HSE06 predicts that substitutional Te on Ge or Si sites at the Si₀.₇₅Ge₀.₂₅/Si(001) interface (1.69×10¹⁴ cm⁻²) (remark: the alloy is an ordered stand-in) has a site energy w.r.t. the main interface site (substitutional, bulk-like Si) of 0.05 eV, an E(Si site, 3rd atomic layer of Si) − E(main interface site) of 0.00 eV, a site energy when replacing a host atom in the second silicon atomic layer, with the main interface site taken as zero of 0.04 eV and a relative energy (Si site in bulk-like Si₀.₇₅Ge₀.₂₅ vs. main interface site) of 0.02 eV.